First-principles data

formula & space group & system & method & remark & result & observed \\
\hline
Co$_2$Y$_3$ & P-3m1 & - & PBEsol & - & lattice parameter along the a axis 4.578 angstrom; unit cell dimension c 5.791 angstrom; density 6.075 g/cc; average nearest-neighbour interatomic distance 2.803 angstrom; min. internuclear distance 2.791 angstrom & Co2Y3 (Pnnm): density = 5.58 g/cm³ (single crystal, X-ray density, X-ray diffraction) \\
Sn$_2$FeLiO$_6$ & C2/c & Ru substitutional on Fe, 1 out of 4 & vdW-DF-cx & not the ground state; doubtful: it includes the strain energy of another functional's geometry & substitution energy 1.58 eV & - \\
WSSe & Pm & sheet, 1-layer slab & LDA & - & m$_e$* 0.36 m_0 & - \\
(100) monoclinic NiNaO$_2$ surface & - & slab thickness = 7.5 Å & PBEsol & - & D(E) averaged from about 0.2 eV below to about 0.2 eV above E$_F$ 0.344 states/eV per atom; spin polarisation near the Fermi level -75.06 %; maximum spin magnetic moment on a single atom 0.636 μB & - \\
K2Zn3O4 & C2/c & neutral Zn vacancy (site 1 of 2), 36-atom cell & HSE06 & - & calculated largest gap near E$_F$ 2.700 eV; calculated energy gap between occupied and unoccupied states 0.215 eV; cell spin magnetic moment 2 μB; maximum spin magnetic moment on a single atom 0.428 μB & - \\
RuLaBa$_2$S$_6$ & Fm-3m & - & r2SCAN+D3(BJ)-ATM & not the ground state & net magnetization 0.30 μB/atom & - \\
InFeB2O6 & R-3 & Hg substituting for In, 1 in 7 & HSE06 & not the ground state; doubtful: it includes the strain energy of another functional's geometry & substitution energy 5.64 eV & - \\
ordered CaGa$_3$Si$_{0.5}$Ge$_{0.5}$ & Amm2 & - & PET-OMat-S (machine-learned potential) & - & Γ-point frequency of the computational cell's topmost phonon branch 335.4 cm^-1 & - \\